Calculated properties

MgAl2O4 (Cmcm), P substituting for O (next to 2 Al and 2 Mg), 1 in 40 by LDA => total spin moment m_s of the cell 1 Bohr magnetons, largest on-site spin moment 0.532 Bohr magnetons
delafossite CuInO2 (R-3m), Gd substituting for In, 1 in 7 by r2SCAN => total spin moment m_s of the cell 7 Bohr magnetons, largest on-site spin moment 6.740 Bohr magnetons
orthorhombic magnesium silicon nitride, Se replacing N (site 1 of 2), 1 in 16 by r2SCAN => total spin moment m_s of the cell 1 Bohr magnetons, largest on-site spin moment 0.102 Bohr magnetons
La4Zr3O12 (R-3), neutral Zr vacancy (site 1 of 2), 38-atom cell by PBEsol => total spin moment m_s of the cell 4 Bohr magnetons, largest on-site spin moment 0.556 Bohr magnetons
Mg5MnS6 (C2/m), neutral F interstitial defect, 36-atom cell by PBEsol+U => total spin moment m_s of the cell 14 Bohr magnetons, largest on-site spin moment 4.551 Bohr magnetons
TaOCl2Br (C2/m), Se substituting for Cl (2-fold site), 1 in 12 by optB88-vdW => total spin moment m_s of the cell 1.001 Bohr magnetons, largest on-site spin moment 0.519 Bohr magnetons
ramsdellite titanium(IV) oxide (Pnma), Sb replacing Ti, 6.25% Sb by LDA => total spin moment m_s of the cell 0.999 Bohr magnetons, largest on-site spin moment 0.214 Bohr magnetons
Sr4HfO6 (R-3c), neutral H interstitial defect, 44-atom cell by HSE06 (remark: doubtful) => total spin moment m_s of the cell 1 Bohr magnetons
Rb2ZrCl4Br2 (C2/m), In replacing Zr, 1 in 4 by HSE06 (remark: doubtful) => total spin moment m_s of the cell 1 Bohr magnetons
SrAg2SeTe (P3m1), neutral Sr vacancy, 30-atom cell by LDA (remark: doubtful) => total spin moment m_s of the cell 0.001 Bohr magnetons
aluminium arsenide, neutral Al-on-As antisite defect, 54-atom cell by r2SCAN => total spin moment m_s of the cell 1.994 Bohr magnetons, largest on-site spin moment 0.180 Bohr magnetons
K6CuSi2O8 (P-1), S replacing O (site 3 of 4), 4.17% S by PBEsol+U+D3(BJ) => total spin moment m_s of the cell 3 Bohr magnetons, largest on-site spin moment 0.562 Bohr magnetons
wurtz-stannite Cu2CdSiSe4, Nb replacing Cd, 1 in 4 by r2SCAN => total spin moment m_s of the cell 1.005 Bohr magnetons, largest on-site spin moment 0.762 Bohr magnetons
Co3Ni3In2 (Amm2), neutral In-on-Ni antisite defect (site 1 of 2), 32-atom cell by r2SCAN (remark: doubtful) => total spin moment m_s of the cell 23.18 Bohr magnetons
antiferrodistortive strontium titanium trioxide, Ir replacing Ti, 1 in 8 by r²SCAN+D3(BJ)-ATM => total spin moment m_s of the cell 1 Bohr magnetons, largest on-site spin moment 0.506 Bohr magnetons
HgCoC4N4Se4 (I-4), B replacing C, 12.5% B by PBEsol+SOC => total spin moment m_s of the cell 6.989 Bohr magnetons, largest on-site spin moment 2.572 Bohr magnetons, highest atom-resolved orbital moment m_L in absolute value 0.148 Bohr magnetons